Simulation summary

reduced-density amorphous InGaZnO₄ (ρ = 4.75 g cm⁻³), Ga atom (neighbours O at 1.85, 1.90, 2.03 and 2.18 Å; H at 1.55 Å; nearest metal In at 2.87 Å; 1.55 Å from the defect) at interstitial H (charge -1; as H on metal; nearest metals Ga at 1.6 Å, In at 2.6 Å, Zn at 2.7 Å, In at 3.4 Å and Ga at 3.6 Å) by HSE06 on r2SCAN geometries (remark: such values missed their lab check; a learned potential made the glass; usually not the lowest form at this charge) => quadrupole coupling C_Q of ⁷¹Ga -36.5 MHz, field-gradient asymmetry η 0.24
amorphous In-Ga-Zn oxide (In:Ga:Zn = 1:3:2), Ga atom (bonded to 4 O; 3.10 Å from the defect) at an O vacancy holding one H (charge -1; as H on metal; the missing O was bonded to 3 Ga; nearest metals Ga at 1.6 Å, Ga at 1.8 Å, Ga at 2.1 Å, Ga at 3.4 Å and Ga at 3.6 Å) by HSE06 on r2SCAN geometries (remark: such values missed their lab check; a learned potential made the glass; metals trap two of the electrons, and in HSE06 such forms are almost never as stable as charge +1) => quadrupole coupling C_Q of ⁷¹Ga 11.0 MHz
amorphous form of Ga₂O₃, Ga atom (bonded to 4 O; to 5 O without the defect; 2.30 Å from the defect) at an O vacancy (charge +2; the missing O was bonded to 3 Ga; nearest metals Ga at 2.1 Å, Ga at 2.1 Å, Ga at 2.3 Å, Ga at 2.7 Å and Ga at 3.1 Å) by r²SCAN (remark: such values missed their lab check; a learned potential made the glass) => quadrupole coupling C_Q of ⁷¹Ga 15.7 MHz, field-gradient asymmetry η 0.48
amorphous gallium zinc oxide with an atomic Ga:Zn ratio of 1:1, Ga atom (bonded to 4 O; 3.76 Å from the defect) at an O vacancy holding one H (charge +1; as H on metal; the missing O was bonded to 2 Ga and 1 Zn; nearest metals Zn at 1.9 Å, Ga at 2.1 Å, Ga at 2.2 Å, Ga at 3.2 Å and Zn at 3.2 Å) by HSE06 on r2SCAN geometries (remark: such values missed their lab check; a learned potential made the glass) => quadrupole coupling C_Q of ⁷¹Ga -14.3 MHz
amorphous 1:1:2 indium-gallium-zinc oxide, Ga atom (bonded to 4 O; 3.59 Å from the defect) at an O vacancy (charge 0; the missing O was bonded to 1 In, 1 Ga and 1 Zn; nearest metals Ga at 1.4 Å, In at 1.8 Å, Zn at 2.4 Å, Zn at 3.2 Å and Zn at 3.3 Å) by r²SCAN (remark: such values missed their lab check; a learned potential made the glass) => quadrupole coupling C_Q of ⁷¹Ga -18.3 MHz, field-gradient asymmetry η 0.68
amorphous Ga-Zn oxide (Ga:Zn = 5:1), Ga atom (bonded to 5 O at 1.90 to 1.99 Å) (the higher in coupling of 2 such), defect-free, quenched sample 2 by HSE06 on r2SCAN geometries (remark: such values missed their lab check; a learned potential made the glass) => quadrupole coupling C_Q of ⁷¹Ga 13.6 MHz
amorphous indium gallium oxide with an atomic In:Ga ratio of 1:5, Ga atom (bonded to 4 O; 3.96 Å from the defect) at an O vacancy holding one H (charge +1; as H on metal; the missing O was bonded to 3 Ga; nearest metals Ga at 1.8 Å, Ga at 1.8 Å, Ga at 2.2 Å, Ga at 3.5 Å and Ga at 3.9 Å) by HSE06 on r2SCAN geometries (remark: such values missed their lab check; a learned potential made the glass) => quadrupole coupling C_Q of ⁷¹Ga 22.4 MHz
amorphous 10:1:1 indium-gallium-zinc oxide, Ga atom (with a share of the trapped electrons; neighbours O at 1.82, 1.89 and 1.89 Å; nearest metal In at 3.05 Å; 1.81 Å from the defect) at an O vacancy (charge 0; the missing O was bonded to 2 In and 1 Ga; nearest metals Ga at 1.8 Å, In at 2.1 Å, In at 2.6 Å, In at 3.1 Å and In at 3.2 Å) by r²SCAN (remark: such values missed their lab check; a learned potential made the glass; it may ionize in a larger cell) => quadrupole coupling C_Q of ⁷¹Ga -10.3 MHz, field-gradient asymmetry η 0.25
amorphous indium gallium oxide with an atomic In:Ga ratio of 1:2, Ga atom (bonded to 4 O; 3.87 Å from the defect) at an O vacancy holding one H (charge -1; as H on metal; the missing O was bonded to 2 In and 2 Ga; nearest metals Ga at 1.9 Å, Ga at 2.4 Å, In at 2.5 Å, In at 2.6 Å and In at 2.7 Å) by r²SCAN (remark: such values missed their lab check; a learned potential made the glass; metals trap two of the electrons, and in HSE06 such forms are almost never as stable as charge +1) => quadrupole coupling C_Q of ⁷¹Ga 15.5 MHz, field-gradient asymmetry η 0.77
amorphous 2:1:1 indium-gallium-zinc oxide, Ga atom (bonded to 4 O; 3.39 Å from the defect) at interstitial H (charge +1; as a hydroxyl; nearest metals Zn at 2.4 Å, Ga at 2.5 Å, In at 2.7 Å, Zn at 2.8 Å and Ga at 3.1 Å) by HSE06 on r2SCAN geometries (remark: such values missed their lab check; a learned potential made the glass) => quadrupole coupling C_Q of ⁷¹Ga 24.1 MHz